DFT results

* SrTi2HfO6 (R32): GGA-PBEsol volume 11 Å³ per atom
* AlRbPBr (Cc), +1.5% biaxial strain in the (100) plane: PET-MAD-S 1.6 (machine-learned potential) volume 33 Å³ per atom